Relaxed structures from a DFT study of P on Si's site at the C core of the basal 90° Shockley partial in SiC (P63mc)

They can include metastable forms and reference structures, such as a clean host or a free molecule. Learned potentials proposed many of the starting structures, and made any amorphous part.

The defect in the dipole's cell (C448PSi447, charge +1), relaxed in r2SCAN:
896
Lattice="19.5304 -20.1947 -1.4829 17.7455 20.1947 1.5496 0 0 12.3107" pbc="T T T"
C 6.956 -2.957 -0.09
P 5.338 -2.26 -0.107
C 19.103 -17.97 -0.036
Si 20.897 -17.342 -0.035
C 20.983 -15.451 -0.012
C 15.689 -15.425 -0.015
Si 17.461 -14.801 -0.009
Si 22.775 -14.827 -0.005
C 17.499 -12.908 0.013
C 22.815 -12.923 0.022
Si 15.735 -12.276 0.014
Si 21.041 -12.286 0.02
Si 26.389 -12.314 0.045
C 10.428 -10.414 0.024
C 15.735 -10.396 0.033
C 21.052 -10.392 0.04
Si 13.963 -9.779 0.033
Si 19.272 -9.76 0.041
Si 24.619 -9.748 0.049
C 8.647 -7.949 0.005
Si 10.422 -7.359 0.037
C 31.814 -5.317 0.027
Si 6.929 -4.87 -0.033
Si 28.18 -4.575 0.036
C 33.738 -2.811 -0.009
C 28.17 -2.602 0.001
Si 31.967 -2.149 -0.024
C 26.399 -10.398 0.052
C 13.94 -7.9 0.052
C 19.25 -7.864 0.061
C 24.616 -7.832 0.065
C 29.974 -7.825 0.051
Si 15.696 -7.259 0.061
Si 21.022 -7.231 0.067
Si 26.399 -7.178 0.066
C 10.411 -5.507 0.062
C 15.643 -5.375 0.086
C 20.967 -5.34 0.089
C 26.384 -5.257 0.081
Si 12.14 -4.82 0.085
Si 17.392 -4.728 0.092
Si 22.737 -4.693 0.096
C 12.079 -2.933 0.133
C 17.276 -2.835 0.116
C 22.62 -2.8 0.126
Si 15.482 -2.219 0.126
Si 20.792 -2.187 0.12
Si 26.225 -2.076 0.132
C 20.575 -0.304 0.14
Si 18.77 0.322 0.13
Si 10.321 -2.404 0.158
C 15.254 -0.334 0.154
Si 13.43 0.28 0.199
Si 24.047 0.369 0.196
C 25.842 -0.22 0.301
C 9.895 -0.572 0.455
C 8.306 -0.56 1.103
C 29.621 -0.195 1.302
C 4.466 -2.852 1.393
Si 2.703 -2.201 1.439
C 2.926 -0.316 1.411
Si 4.742 0.29 1.381
Si 31.411 0.386 1.424
C 4.939 2.172 1.423
Si 6.778 2.766 1.438
Si 18.243 -17.331 1.505
C 23.658 -15.475 1.528
C 18.328 -15.441 1.526
Si 14.832 -14.776 1.527
Si 20.108 -14.811 1.531
C 14.856 -12.894 1.549
Si 7.767 -7.353 1.537
C 7.777 -5.488 1.518
C 31.001 -2.759 1.529
Si 7.89 -2.381 1.456
Si 34.669 -2.184 1.524
Si 29.208 -2.051 1.5
C 34.881 -0.291 1.487
Si 36.68 0.335 1.499
C 31.586 2.275 1.497
Si 33.359 2.882 1.51
Si 28.166 3.02 1.525
C 6.819 4.671 1.492
C 28.178 4.869 1.541
Si 29.948 5.451 1.538
Si 10.43 10.438 1.544
C 15.801 12.31 1.53
C 21.099 12.284 1.533
Si 17.583 12.931 1.527
Si 22.871 12.873 1.534
Si 12.242 12.975 1.528
C 17.646 14.826 1.504
C 22.909 14.757 1.51
Si 14.099 15.485 1.502
Si 19.43 15.451 1.499
C 19.554 17.351 1.467
Si 17.804 17.998 1.468
C 20.151 -12.913 1.555
C 25.488 -12.947 1.576
Si 13.091 -12.272 1.551
Si 18.382 -12.282 1.555
Si 23.712 -12.295 1.567
C 13.087 -10.405 1.568
C 18.388 -10.394 1.575
C 23.725 -10.391 1.584
Si 11.313 -9.807 1.566
Si 16.613 -9.765 1.576
Si 21.942 -9.755 1.583
Si 27.291 -9.747 1.594
C 11.301 -7.944 1.577
C 16.587 -7.875 1.597
C 21.928 -7.851 1.602
C 27.297 -7.819 1.601
Si 13.054 -7.299 1.593
Si 18.352 -7.243 1.603
Si 23.707 -7.21 1.607
Si 29.08 -7.17 1.589
C 13.017 -5.424 1.62
C 18.294 -5.355 1.626
C 23.665 -5.311 1.628
C 29.094 -5.236 1.576
Si 9.545 -4.92 1.601
Si 14.752 -4.752 1.63
Si 20.053 -4.714 1.632
Si 30.924 -4.66 1.563
Si 25.445 -4.646 1.631
C 10.511 2.085 1.649
C 21.249 2.229 1.647
C 26.43 2.39 1.639
Si 12.307 2.771 1.648
Si 17.702 2.837 1.641
Si 22.987 2.876 1.646
C 12.238 4.672 1.605
C 17.615 4.726 1.612
C 22.921 4.761 1.611
Si 8.627 5.287 1.561
Si 14.022 5.332 1.604
Si 19.38 5.364 1.608
Si 24.664 5.431 1.596
C 8.636 7.217 1.555
C 13.992 7.24 1.579
C 19.34 7.259 1.584
C 24.643 7.302 1.578
C 29.953 7.321 1.559
Si 12.205 7.865 1.57
Si 17.559 7.879 1.579
Si 22.869 7.893 1.579
Si 28.179 7.921 1.562
C 12.207 9.778 1.55
C 17.551 9.772 1.557
C 22.856 9.768 1.562
Si 15.776 10.407 1.551
Si 21.088 10.393 1.556
Si 26.397 10.379 1.565
C 9.547 -3.088 1.66
C 14.649 -2.859 1.662
C 19.933 -2.821 1.656
C 25.351 -2.746 1.669
Si 12.868 -2.26 1.682
Si 18.125 -2.202 1.657
Si 23.486 -2.157 1.669
C 17.919 -0.316 1.671
C 23.219 -0.279 1.721
Si 16.107 0.309 1.684
Si 21.418 0.338 1.683
C 15.938 2.202 1.651
C 12.576 -0.377 1.765
Si 10.71 0.189 1.894
Si 26.623 0.544 1.883
Si 7.494 0.216 2.752
Si 28.832 0.548 2.806
C 5.619 -0.357 2.877
C 19.104 -17.97 3.041
Si 20.899 -17.343 3.042
Si 6.936 -4.853 3.046
C 7.011 -2.978 2.993
Si 5.346 -2.239 2.979
C 32.238 -0.263 2.976
Si 2.066 0.326 2.962
Si 34.035 0.35 3.021
C 7.685 2.106 2.966
C 2.24 2.213 2.98
C 34.205 2.239 3.047
C 29.008 2.395 3.042
Si 4.053 2.825 2.976
Si 30.766 2.944 3.044
Si 5.93 5.333 3.033
C 14.978 14.841 3.044
C 20.293 14.814 3.041
Si 22.072 15.407 3.032
Si 16.777 15.465 3.04
C 16.898 17.364 3.013
C 20.984 -15.451 3.066
C 15.689 -15.425 3.062
Si 17.461 -14.801 3.068
Si 22.776 -14.827 3.073
C 17.499 -12.908 3.09
C 22.815 -12.923 3.099
Si 15.735 -12.276 3.092
Si 21.041 -12.286 3.098
Si 26.389 -12.314 3.123
C 10.427 -10.414 3.101
C 15.735 -10.396 3.111
C 21.052 -10.392 3.118
C 26.399 -10.397 3.129
Si 13.962 -9.779 3.111
Si 19.272 -9.76 3.119
Si 24.619 -9.748 3.127
C 8.646 -7.948 3.082
C 13.94 -7.9 3.13
C 19.249 -7.864 3.139
C 24.616 -7.832 3.143
C 29.974 -7.825 3.129
Si 10.421 -7.357 3.115
Si 15.696 -7.259 3.139
Si 21.022 -7.231 3.145
Si 26.399 -7.178 3.144
C 10.41 -5.506 3.139
C 31.814 -5.317 3.104
Si 28.18 -4.575 3.114
C 33.739 -2.811 3.069
C 28.17 -2.602 3.079
Si 31.968 -2.15 3.054
Si 9.548 2.696 3.14
C 9.528 4.626 3.119
C 14.936 4.71 3.149
C 25.545 4.832 3.136
C 30.812 4.817 3.072
Si 11.322 5.298 3.134
Si 16.711 5.353 3.145
Si 22.031 5.381 3.146
Si 27.3 5.466 3.091
C 11.311 7.22 3.111
C 16.672 7.252 3.121
C 21.996 7.268 3.122
C 27.294 7.328 3.1
Si 9.531 7.866 3.095
Si 14.885 7.873 3.115
Si 20.22 7.882 3.119
Si 25.52 7.912 3.112
C 9.537 9.788 3.083
C 14.883 9.773 3.093
C 20.207 9.768 3.098
C 25.511 9.775 3.106
Si 13.105 10.417 3.087
Si 18.438 10.403 3.092
Si 23.738 10.383 3.099
C 13.128 12.329 3.069
C 18.459 12.302 3.069
C 23.739 12.26 3.079
Si 14.92 12.944 3.065
Si 20.234 12.915 3.068
C 15.643 -5.375 3.164
C 20.967 -5.34 3.166
C 26.384 -5.257 3.159
Si 12.139 -4.819 3.163
Si 17.392 -4.728 3.17
Si 22.737 -4.693 3.174
C 12.078 -2.933 3.209
C 17.275 -2.835 3.194
C 22.62 -2.8 3.204
Si 10.319 -2.405 3.235
Si 15.481 -2.219 3.204
Si 20.792 -2.187 3.198
Si 26.225 -2.076 3.21
C 15.254 -0.334 3.231
C 20.575 -0.304 3.218
Si 18.77 0.322 3.208
C 13.246 2.171 3.2
C 18.605 2.215 3.184
C 23.867 2.26 3.191
Si 15.021 2.819 3.185
Si 20.357 2.851 3.181
Si 25.57 2.97 3.175
C 20.276 4.738 3.151
Si 13.429 0.279 3.277
Si 24.047 0.369 3.274
C 25.842 -0.22 3.379
C 9.894 -0.573 3.53
C 8.307 -0.557 4.178
C 29.621 -0.195 4.38
Si 4.755 0.299 4.447
C 4.436 -2.873 4.513
Si 7.893 -2.388 4.523
Si 2.712 -2.208 4.527
C 2.931 -0.316 4.488
Si 31.411 0.386 4.502
C 4.938 2.184 4.506
Si 6.778 2.771 4.516
C 19.57 17.35 4.538
Si 17.814 17.997 4.543
C 18.007 19.891 4.519
Si 18.243 -17.332 4.583
C 23.657 -15.472 4.608
C 18.328 -15.442 4.604
Si 14.832 -14.776 4.605
Si 20.109 -14.811 4.609
C 14.856 -12.894 4.627
C 20.151 -12.914 4.632
Si 13.091 -12.272 4.628
Si 18.382 -12.282 4.633
Si 23.712 -12.295 4.645
C 13.087 -10.405 4.646
Si 11.313 -9.807 4.643
Si 7.766 -7.351 4.615
C 7.778 -5.492 4.597
Si 30.925 -4.66 4.64
C 31.001 -2.759 4.607
Si 34.672 -2.185 4.6
Si 29.209 -2.051 4.577
C 34.882 -0.292 4.564
Si 36.681 0.335 4.577
C 31.586 2.275 4.575
Si 33.359 2.882 4.588
Si 28.166 3.02 4.603
C 6.82 4.676 4.571
C 28.178 4.869 4.618
Si 8.628 5.289 4.639
Si 29.948 5.451 4.616
C 8.637 7.219 4.633
C 29.953 7.321 4.636
Si 12.205 7.865 4.648
Si 28.179 7.921 4.64
C 12.207 9.778 4.628
C 17.551 9.772 4.634
C 22.856 9.768 4.64
Si 10.43 10.439 4.621
Si 15.776 10.407 4.628
Si 21.088 10.395 4.633
Si 26.397 10.38 4.643
C 15.801 12.311 4.607
C 21.1 12.286 4.61
Si 17.584 12.931 4.605
Si 22.87 12.886 4.611
Si 12.242 12.975 4.606
C 17.648 14.826 4.581
C 22.907 14.773 4.583
Si 14.099 15.485 4.58
Si 19.435 15.451 4.578
C 25.489 -12.946 4.654
C 18.388 -10.394 4.653
C 23.725 -10.391 4.661
Si 16.613 -9.765 4.654
Si 21.942 -9.755 4.661
Si 27.291 -9.747 4.672
C 11.3 -7.943 4.654
C 16.587 -7.875 4.675
C 21.928 -7.852 4.68
C 27.297 -7.819 4.679
Si 13.054 -7.298 4.67
Si 18.351 -7.243 4.681
Si 23.707 -7.21 4.685
Si 29.08 -7.17 4.667
C 13.017 -5.423 4.698
C 18.293 -5.355 4.704
C 23.665 -5.311 4.706
C 29.094 -5.236 4.654
Si 9.543 -4.917 4.68
Si 14.752 -4.752 4.707
Si 20.053 -4.714 4.71
Si 25.445 -4.646 4.709
C 9.556 -3.086 4.745
C 14.648 -2.859 4.74
C 19.932 -2.821 4.734
C 25.351 -2.746 4.746
Si 18.125 -2.202 4.735
Si 23.486 -2.157 4.747
C 17.919 -0.316 4.749
C 10.51 2.085 4.726
C 15.938 2.202 4.729
C 21.249 2.229 4.725
C 26.43 2.39 4.716
Si 12.307 2.771 4.726
Si 17.702 2.837 4.719
Si 22.987 2.876 4.724
C 12.238 4.672 4.682
C 17.615 4.726 4.69
C 22.921 4.761 4.688
Si 14.022 5.332 4.682
Si 19.38 5.364 4.685
Si 24.664 5.431 4.674
C 13.993 7.24 4.657
C 19.34 7.258 4.661
C 24.643 7.302 4.655
Si 17.559 7.879 4.656
Si 22.869 7.893 4.657
Si 12.866 -2.26 4.76
C 12.575 -0.377 4.842
C 23.219 -0.279 4.799
Si 16.107 0.309 4.761
Si 21.418 0.338 4.761
Si 10.707 0.188 4.97
Si 26.623 0.544 4.96
Si 7.494 0.212 5.824
Si 28.832 0.548 5.883
Si 5.335 -2.249 6.05
C 5.62 -0.359 5.952
Si 2.07 0.325 6.035
C 7.685 2.106 6.044
C 19.104 -17.97 6.119
Si 20.899 -17.343 6.119
C 20.984 -15.452 6.144
C 15.689 -15.425 6.14
Si 17.461 -14.801 6.146
Si 6.934 -4.853 6.122
C 7.009 -2.978 6.07
C 33.741 -2.811 6.146
Si 31.969 -2.15 6.131
C 32.239 -0.263 6.054
Si 34.035 0.349 6.098
C 2.241 2.214 6.059
C 34.206 2.239 6.124
C 29.008 2.395 6.12
Si 4.054 2.83 6.054
Si 30.766 2.944 6.122
C 30.812 4.817 6.149
Si 5.93 5.334 6.111
C 13.128 12.329 6.147
C 18.458 12.3 6.147
Si 14.92 12.944 6.143
Si 20.232 12.917 6.146
C 14.978 14.842 6.121
C 20.29 14.809 6.121
Si 22.067 15.422 6.117
Si 16.779 15.465 6.117
C 16.903 17.363 6.089
Si 22.776 -14.828 6.152
C 17.499 -12.908 6.168
C 22.815 -12.924 6.178
Si 15.735 -12.276 6.169
Si 21.041 -12.287 6.176
Si 26.389 -12.314 6.201
C 10.427 -10.414 6.179
C 15.735 -10.396 6.188
C 21.052 -10.392 6.195
C 26.399 -10.398 6.207
Si 13.962 -9.779 6.189
Si 19.272 -9.76 6.196
Si 24.619 -9.748 6.205
C 8.646 -7.949 6.16
C 13.939 -7.899 6.207
C 19.25 -7.864 6.216
C 24.616 -7.832 6.22
C 29.974 -7.825 6.207
Si 10.42 -7.357 6.193
Si 15.696 -7.259 6.216
Si 21.022 -7.231 6.222
Si 26.399 -7.178 6.222
C 10.41 -5.506 6.217
C 15.642 -5.375 6.242
C 20.967 -5.34 6.244
C 26.384 -5.257 6.236
C 31.815 -5.317 6.182
Si 12.139 -4.819 6.241
Si 17.391 -4.728 6.247
Si 28.18 -4.575 6.191
C 28.17 -2.602 6.156
Si 9.547 2.695 6.217
C 9.529 4.626 6.196
C 14.936 4.71 6.227
C 20.276 4.738 6.229
C 25.545 4.833 6.214
Si 11.322 5.298 6.211
Si 16.711 5.353 6.223
Si 22.031 5.381 6.223
Si 27.3 5.466 6.168
C 11.311 7.22 6.188
C 16.672 7.252 6.198
C 21.996 7.269 6.2
C 27.294 7.328 6.177
Si 9.532 7.867 6.172
Si 14.885 7.873 6.192
Si 20.22 7.882 6.197
Si 25.519 7.913 6.19
C 9.538 9.788 6.161
C 14.883 9.773 6.171
C 20.208 9.769 6.176
C 25.51 9.776 6.183
Si 13.105 10.417 6.164
Si 18.438 10.403 6.17
Si 23.737 10.386 6.176
C 23.738 12.264 6.155
Si 22.737 -4.693 6.251
C 12.082 -2.933 6.289
C 17.274 -2.835 6.272
C 22.62 -2.8 6.281
Si 10.322 -2.406 6.313
Si 15.48 -2.219 6.282
Si 20.792 -2.187 6.276
Si 26.225 -2.076 6.288
C 15.253 -0.334 6.309
C 20.575 -0.304 6.295
Si 18.77 0.322 6.286
C 13.246 2.17 6.278
C 18.605 2.215 6.262
C 23.867 2.26 6.269
Si 15.021 2.818 6.262
Si 20.357 2.851 6.258
Si 25.57 2.97 6.253
Si 13.428 0.279 6.354
Si 24.047 0.369 6.351
C 25.842 -0.22 6.456
C 9.895 -0.573 6.609
C 8.308 -0.557 7.255
C 29.621 -0.195 7.457
Si 4.756 0.297 7.516
C 4.436 -2.874 7.611
Si 7.893 -2.388 7.59
Si 2.713 -2.209 7.604
C 2.932 -0.316 7.565
C 34.882 -0.292 7.642
Si 31.411 0.386 7.579
C 4.939 2.183 7.585
Si 6.779 2.772 7.591
C 6.821 4.676 7.648
C 19.559 17.35 7.623
Si 17.812 17.997 7.624
C 18.008 19.892 7.597
Si 18.243 -17.331 7.66
C 23.659 -15.478 7.689
C 18.328 -15.441 7.681
Si 14.832 -14.776 7.682
Si 20.108 -14.811 7.686
C 14.856 -12.894 7.704
C 20.151 -12.914 7.71
C 25.488 -12.948 7.732
Si 13.091 -12.272 7.706
Si 18.382 -12.282 7.711
Si 23.712 -12.295 7.723
C 13.087 -10.405 7.723
C 18.388 -10.394 7.731
C 23.725 -10.391 7.739
Si 11.313 -9.806 7.721
Si 16.613 -9.765 7.732
Si 21.942 -9.755 7.739
Si 27.292 -9.747 7.75
C 11.3 -7.943 7.733
Si 7.766 -7.351 7.692
Si 13.054 -7.298 7.748
Si 29.08 -7.17 7.745
C 7.778 -5.493 7.676
C 29.094 -5.236 7.732
Si 30.925 -4.66 7.718
C 31.001 -2.759 7.684
Si 34.672 -2.185 7.68
Si 29.209 -2.051 7.655
Si 36.681 0.334 7.653
C 31.586 2.275 7.652
Si 33.359 2.882 7.665
Si 28.166 3.021 7.68
C 28.178 4.869 7.696
Si 8.628 5.289 7.716
Si 29.948 5.451 7.693
C 8.637 7.219 7.71
C 13.993 7.24 7.734
C 19.34 7.259 7.739
C 24.643 7.303 7.733
C 29.953 7.321 7.714
Si 12.205 7.865 7.725
Si 17.559 7.879 7.734
Si 22.869 7.894 7.735
Si 28.179 7.921 7.718
C 12.207 9.778 7.706
C 17.551 9.772 7.712
C 22.856 9.769 7.717
Si 10.43 10.439 7.699
Si 15.776 10.407 7.706
Si 21.088 10.396 7.711
Si 26.397 10.38 7.721
C 15.801 12.31 7.685
C 21.099 12.285 7.688
Si 17.584 12.931 7.682
Si 22.869 12.887 7.689
Si 12.242 12.975 7.683
C 17.646 14.825 7.66
C 22.907 14.768 7.665
Si 14.1 15.485 7.657
Si 19.433 15.451 7.654
C 16.587 -7.875 7.752
C 21.928 -7.852 7.758
C 27.297 -7.819 7.757
Si 18.351 -7.243 7.758
Si 23.707 -7.21 7.763
C 13.016 -5.423 7.776
C 18.293 -5.355 7.781
C 23.665 -5.311 7.783
Si 9.543 -4.918 7.757
Si 14.752 -4.752 7.786
Si 20.053 -4.714 7.787
Si 25.445 -4.646 7.786
C 9.555 -3.086 7.823
C 14.648 -2.859 7.819
C 19.932 -2.821 7.812
C 25.351 -2.746 7.824
Si 12.866 -2.261 7.84
Si 18.125 -2.202 7.812
Si 23.486 -2.157 7.825
C 17.919 -0.316 7.826
Si 16.107 0.309 7.839
Si 21.418 0.338 7.838
C 10.511 2.085 7.804
C 15.938 2.202 7.806
C 21.249 2.229 7.802
C 26.43 2.39 7.794
Si 12.307 2.771 7.803
Si 17.702 2.837 7.796
Si 22.987 2.876 7.801
C 12.238 4.673 7.76
C 17.615 4.726 7.767
C 22.921 4.761 7.766
Si 14.022 5.332 7.759
Si 19.38 5.365 7.763
Si 24.664 5.431 7.751
C 12.575 -0.378 7.921
C 23.219 -0.279 7.877
Si 10.709 0.188 8.046
Si 26.623 0.544 8.038
Si 7.497 0.216 8.895
C 5.621 -0.357 9.029
Si 28.832 0.548 8.961
C 7.01 -2.979 9.145
Si 5.347 -2.24 9.119
C 32.238 -0.263 9.132
Si 2.067 0.325 9.109
C 7.686 2.106 9.121
C 2.241 2.212 9.137
Si 4.054 2.822 9.132
C 19.103 -17.97 9.196
Si 20.897 -17.342 9.196
C 20.983 -15.452 9.221
C 15.689 -15.425 9.217
Si 17.461 -14.801 9.223
Si 22.775 -14.827 9.229
C 17.498 -12.908 9.246
Si 15.735 -12.276 9.247
C 8.646 -7.948 9.239
Si 6.935 -4.854 9.197
C 33.739 -2.811 9.224
C 28.17 -2.602 9.234
Si 31.968 -2.149 9.209
Si 34.035 0.35 9.176
C 34.205 2.239 9.202
C 29.008 2.395 9.197
Si 30.766 2.944 9.199
C 30.812 4.817 9.227
Si 5.931 5.332 9.189
Si 27.3 5.466 9.246
C 9.537 9.788 9.239
C 14.883 9.773 9.249
Si 13.105 10.417 9.242
Si 18.438 10.403 9.247
C 13.128 12.329 9.225
C 18.458 12.3 9.225
C 23.738 12.264 9.234
Si 14.92 12.944 9.22
Si 20.232 12.916 9.222
C 14.978 14.841 9.2
C 20.29 14.808 9.199
Si 22.067 15.421 9.195
Si 16.779 15.465 9.195
C 16.903 17.363 9.17
C 22.815 -12.924 9.255
Si 21.041 -12.286 9.253
Si 26.389 -12.315 9.279
C 10.427 -10.414 9.257
C 15.735 -10.396 9.266
C 21.052 -10.392 9.273
C 26.399 -10.398 9.285
Si 13.962 -9.779 9.266
Si 19.272 -9.76 9.274
Si 24.619 -9.748 9.282
C 13.94 -7.9 9.285
C 19.25 -7.864 9.294
C 24.616 -7.832 9.298
C 29.974 -7.825 9.285
Si 10.421 -7.357 9.271
Si 15.696 -7.259 9.294
Si 21.022 -7.231 9.3
Si 26.399 -7.178 9.299
C 10.409 -5.505 9.297
C 15.643 -5.375 9.319
C 20.967 -5.34 9.322
C 26.384 -5.257 9.314
C 31.814 -5.317 9.26
Si 12.139 -4.82 9.319
Si 17.392 -4.728 9.325
Si 22.737 -4.693 9.329
Si 28.18 -4.575 9.269
C 17.275 -2.835 9.35
C 18.605 2.215 9.339
C 23.867 2.26 9.346
Si 9.549 2.696 9.294
Si 15.022 2.819 9.34
Si 20.358 2.851 9.336
Si 25.57 2.97 9.331
C 9.529 4.626 9.274
C 14.936 4.71 9.305
C 20.276 4.738 9.307
C 25.545 4.832 9.291
Si 11.322 5.298 9.289
Si 16.711 5.353 9.301
Si 22.031 5.381 9.301
C 11.311 7.22 9.266
C 16.672 7.252 9.276
C 21.996 7.269 9.277
C 27.294 7.328 9.255
Si 9.531 7.866 9.25
Si 14.885 7.873 9.27
Si 20.22 7.882 9.274
Si 25.519 7.913 9.268
C 20.208 9.769 9.253
C 25.51 9.776 9.261
Si 23.737 10.386 9.254
C 12.077 -2.934 9.371
C 22.62 -2.8 9.359
Si 10.317 -2.408 9.393
Si 15.481 -2.219 9.359
Si 20.792 -2.187 9.353
Si 26.225 -2.076 9.365
C 15.254 -0.334 9.387
C 20.575 -0.304 9.373
Si 13.429 0.28 9.432
Si 18.77 0.322 9.363
Si 24.047 0.369 9.429
C 13.246 2.171 9.355
C 25.842 -0.22 9.534
C 9.895 -0.575 9.689
C 8.308 -0.554 10.329
C 29.621 -0.195 10.535
C 2.928 -0.318 10.643
Si 4.745 0.285 10.585
Si 18.242 -17.331 10.738
C 4.466 -2.856 10.732
Si 7.887 -2.38 10.655
Si 2.703 -2.203 10.692
Si 29.208 -2.051 10.732
C 34.881 -0.291 10.72
Si 36.68 0.335 10.731
Si 31.411 0.386 10.657
C 4.941 2.166 10.671
C 31.586 2.275 10.73
Si 6.779 2.766 10.669
Si 33.359 2.882 10.743
C 6.82 4.671 10.727
C 17.647 14.826 10.738
C 22.906 14.772 10.746
Si 19.435 15.45 10.731
Si 14.099 15.485 10.735
C 19.571 17.349 10.708
Si 17.814 17.996 10.704
C 18.008 19.891 10.675
C 23.657 -15.476 10.763
C 18.328 -15.441 10.759
Si 14.832 -14.776 10.76
Si 20.108 -14.811 10.764
C 14.856 -12.894 10.782
C 20.151 -12.913 10.788
C 25.488 -12.948 10.81
Si 13.091 -12.272 10.784
Si 18.382 -12.282 10.788
Si 23.712 -12.295 10.8
C 13.087 -10.405 10.801
C 18.388 -10.394 10.808
C 23.725 -10.391 10.817
Si 11.313 -9.807 10.799
Si 16.613 -9.765 10.809
Si 21.942 -9.755 10.816
Si 27.292 -9.747 10.827
C 11.301 -7.944 10.81
C 16.587 -7.875 10.83
C 21.928 -7.852 10.835
C 27.297 -7.82 10.835
Si 7.767 -7.353 10.771
Si 13.054 -7.299 10.826
Si 18.352 -7.243 10.836
Si 23.707 -7.21 10.84
Si 29.08 -7.17 10.822
C 7.776 -5.489 10.755
C 29.094 -5.236 10.809
Si 9.542 -4.919 10.837
Si 30.925 -4.66 10.795
C 31.001 -2.759 10.761
Si 34.669 -2.185 10.756
Si 28.166 3.02 10.758
C 12.238 4.672 10.838
C 17.615 4.726 10.845
C 22.921 4.761 10.844
C 28.178 4.869 10.773
Si 8.627 5.287 10.794
Si 14.023 5.332 10.837
Si 19.38 5.364 10.841
Si 24.664 5.431 10.829
Si 29.948 5.451 10.771
C 8.636 7.217 10.788
C 13.993 7.24 10.812
C 19.34 7.258 10.816
C 24.643 7.302 10.811
C 29.953 7.321 10.792
Si 12.205 7.865 10.803
Si 17.559 7.879 10.812
Si 22.869 7.893 10.812
Si 28.179 7.921 10.795
C 12.207 9.778 10.784
C 17.551 9.772 10.79
C 22.856 9.768 10.795
Si 10.43 10.439 10.777
Si 15.776 10.407 10.784
Si 21.088 10.395 10.789
Si 26.397 10.38 10.799
C 15.801 12.31 10.763
C 21.099 12.286 10.766
Si 17.584 12.931 10.759
Si 22.869 12.885 10.768
Si 12.242 12.975 10.761
C 13.018 -5.424 10.853
C 18.294 -5.355 10.859
C 23.665 -5.311 10.861
Si 14.753 -4.752 10.863
Si 20.053 -4.714 10.865
Si 25.445 -4.646 10.864
C 9.538 -3.086 10.91
C 14.649 -2.859 10.896
C 19.933 -2.821 10.889
C 25.351 -2.746 10.901
Si 12.868 -2.26 10.916
Si 18.125 -2.202 10.89
Si 23.486 -2.157 10.902
C 17.919 -0.316 10.904
Si 16.107 0.309 10.916
Si 21.418 0.338 10.916
C 10.511 2.084 10.881
C 15.938 2.202 10.884
C 21.249 2.229 10.88
C 26.43 2.39 10.872
Si 12.308 2.771 10.881
Si 17.702 2.837 10.874
Si 22.987 2.876 10.879
C 12.576 -0.377 10.998
C 23.219 -0.279 10.954
Si 10.712 0.188 11.124
Si 26.623 0.544 11.115
Si 7.516 0.201 11.974
Si 28.832 0.548 12.039
C 5.596 -0.425 12.112
C 32.238 -0.263 12.209
Si 2.065 0.329 12.191
C 7.678 2.094 12.198
C 2.239 2.214 12.214
Si 4.051 2.825 12.209
C 16.898 17.363 12.246
Si 34.034 0.35 12.253
C 34.205 2.239 12.28
C 29.008 2.395 12.275
Si 30.766 2.944 12.277
C 30.812 4.817 12.305
Si 5.93 5.332 12.266
Si 27.3 5.466 12.323
C 11.31 7.219 12.344
C 27.294 7.328 12.333
Si 9.531 7.865 12.328
Si 14.885 7.873 12.348
Si 25.52 7.912 12.345
C 9.537 9.788 12.316
C 14.883 9.773 12.326
C 20.207 9.768 12.331
C 25.511 9.775 12.339
Si 13.105 10.417 12.32
Si 18.438 10.403 12.325
Si 23.738 10.383 12.331
C 13.128 12.329 12.302
C 18.459 12.301 12.303
C 23.739 12.26 12.311
Si 14.92 12.944 12.298
Si 20.233 12.915 12.301
C 14.978 14.841 12.277
C 20.292 14.813 12.278
Si 22.071 15.405 12.281
Si 16.777 15.465 12.272
C 13.246 2.171 12.433
C 18.605 2.215 12.417
C 23.867 2.26 12.424
Si 9.55 2.691 12.373
Si 15.022 2.819 12.418
Si 20.358 2.851 12.414
Si 25.57 2.97 12.408
C 9.526 4.622 12.351
C 14.936 4.71 12.382
C 20.276 4.738 12.384
C 25.545 4.832 12.369
Si 11.322 5.296 12.366
Si 16.711 5.353 12.379
Si 22.031 5.381 12.379
C 16.672 7.252 12.354
C 21.996 7.268 12.355
Si 20.22 7.882 12.352
C 18.007 19.893 13.752
